Calculated properties

[r²SCAN + a Boltzmann size-effect model] Cu3Au-type Mg₃In, orientation-averaged, single crystal, diffuse surface scattering (p = 0) (remark: not checked against measurements; its bulk resistivity comes from a calculation that missed its lab check): square-wire resistivity at 295 K and 5 nm linewidth = 25.1 uOhm cm, square-wire resistivity at 295 K and 10 nm linewidth = 15.6 uOhm cm, square-wire resistivity at 295 K and 20 nm linewidth = 10.7 uOhm cm, square-wire resistivity at 295 K and 50 nm linewidth = 7.84 uOhm cm